Simulation summary

Task: estimate the AFQMC on cohesion (against r2SCAN) result for BaMgSbBr (space group P4/nmm).
Answer: AFQMC correction to the cohesive energy -0.01 eV/atom

Task: estimate the r2SCAN+rVV10 result for Ag3ScZrTe5 (space group Cm).
Answer: cell volume per atom 28 Å³ per atom

Task: estimate the r2SCAN result for Co2SiO4 (space group I-42d).
Answer: G 36 GPa and E 99 GPa
Measurements on Co2SiO4 (phase not stated) find a shear modulus of 62 GPa (300 K, isotropic average).

Q: What does vdW-DF-cx give for Nd2NI3 (space group P-1) (remark: 4f moments left out)?
A: The net magnetization is 0.0 μB per atom.

Q: What does r2SCAN+U give for TiTcO4 (space group P2_12_12)?
A: The maximum local moment m_max is 1.52 μB, the μ_0M_s is 0.00 T and the FM stabilisation energy against the most favourable competing order is -145 meV per magnetic atom.

Task: estimate the r2SCAN result for ScPd2Ga (110) (space group Fm-3m).
Answer: specific surface energy 1.3 J/m^2

Task: estimate the r2SCAN+rVV10 result for Ga2C2ON4 (space group P1).
Answer: crystallographic density D_x 3.05 g/cm^3, decomposition energy ΔE_d (compound minus competing phases) 93 meV atom⁻¹, atomization energy per atom 5.36 eV/atom and DOS(E_F) 0.01 per eV per atom

Q: What does r2SCAN+rVV10 give for CrGeV2O6 (space group R3)?
A: The G is 113 GPa and the E is 290 GPa.